Calculated properties

DD-PBE0 on HSE06 geometries predicts that a magnesium-on-hafnium substitution neighboring a titanium-on-hafnium substitution in monoclinic hafnia (charge -1, spin 1/2, about C1 symmetry, nucleus: Hf with 7 O at 2.03 to 2.23 Å, 2.17 Å from the atom with the most spin) (remark: this charge is never the stable one; the isotropic part lacks core polarization) has an isotropic hyperfine coupling constant of ¹⁷⁷Hf of -18.4 MHz and a ¹⁷⁷Hf anisotropic hyperfine parameter b (A∥ = a + 2b) of -0.80 MHz.